Computed values

the aqueous cleavage of the Si-N bond of Si(OH)3-NH2 (a cluster model of silicon nitride) by H3PO4 with H3O⁺, 3 further explicit waters, etchant at 1 mol/L, its parts already together, associative path by ωB97M-V/SMD//B3LYP-D4 (remark: this method missed its lab check; the change with temperature is unreliable; ωB97M-V's Si-N barriers are far below those from measured etch rates) => free energy of activation ΔG<sub>act</sub> (160 °C, max. rise from reactants or any prior minimum) 27.3 kJ/mol, log10 of the per-bond transition state theory rate in s⁻¹ at 160 °C with 1 M preformed etchant complex 9.7